First-principles data

Task: estimate the ωB97M-V/SMD//B3LYP-D4 with no outer waters result for aqueous [Pb(H2PO4)(H2O)4]⁺ (roughly square pyramidal, singlet, ligand bound by 1 phosphoryl O, protonated at phosphoryl O ×2; ligand, in any protonation state: phosphate).
Answer: Pb charge in Knizia's intrinsic atomic orbital scheme 1.34 e, Σq_IAO over the H2PO4 ligand -0.67 e, mean q_IAO per H₂O ligand 0.08 e and IAO charge on the most positive H 0.438 e